First-principles data

With RPBE, we obtain for the Σ57 (871)[-111] symmetric tilt grain boundary in bcc Mo (remark: the same calculation in r2SCAN missed its lab check) a grain-boundary energy, γGB of 1.418 J/m2.